* InPtTm (P-62m, hexagonal): r2SCAN meta-GGA K<sub>0</sub> 117 GPa
* Y<sub>2</sub>Ba<sub>9</sub>Si<sub>6</sub>O<sub>24</sub> (R-3, rhombohedral): r2SCAN meta-GGA K<sub>0</sub> 80 GPa
* GaCo<sub>4</sub>Fe<sub>3</sub> (P4/mmm, tetragonal): r2SCAN meta-GGA K<sub>0</sub> 205 GPa
* Al<sub>7</sub>Cu<sub>24</sub>Ge (Imm2, orthorhombic): r2SCAN meta-GGA K<sub>0</sub> 151 GPa
* Sn<sub>3</sub>HgSbP (P2<sub>1</sub>/m, monoclinic): r2SCAN+rVV10 K<sub>0</sub> 38 GPa
* SnHgAg<sub>2</sub>Te<sub>2</sub>Se<sub>2</sub> (P1, triclinic): r2SCAN+rVV10 K<sub>0</sub> 35 GPa
* antifluorite rubidium sulfide (Fm-3m, cubic): r2SCAN+rVV10 K<sub>0</sub> 19 GPa
* HgDyCsTe<sub>3</sub> (Cmcm, orthorhombic): r2SCAN+rVV10 K<sub>0</sub> 23 GPa
* HfLi<sub>2</sub>TeO<sub>6</sub> (R3, rhombohedral): r2SCAN meta-GGA K<sub>0</sub> 139 GPa
* Sb<sub>2</sub>TeI (R-3m, rhombohedral): r2SCAN+rVV10 K<sub>0</sub> 23 GPa
* ilmenite-type VCuO<sub>3</sub> (R-3, rhombohedral): r2SCAN+rVV10 K<sub>0</sub> 178 GPa
* MgBi<sub>4</sub>Te<sub>7</sub> (P-3m1, trigonal): r2SCAN+rVV10 K<sub>0</sub> 31 GPa